According to r2SCAN+U, a neutral vacancy on the oxygen sublattice (V_{O}) in triclinic CoNiO3 in P-1 has a total magnetic moment change ΔM upon vacancy formation of 2 μ_B.
According to r2SCAN, AlV2O4 in Fd-3m has a shear modulus of 91 GPa and an E-modulus of 240 GPa.